Crystal, Space group, Theory, BaAg2HfSe4–BaAg2HfS4 mixing energy (I222 endmembers as reference) [meV atom⁻¹]
BaAg2HfSeS3, P1, rev-vdW-DF2, 2.001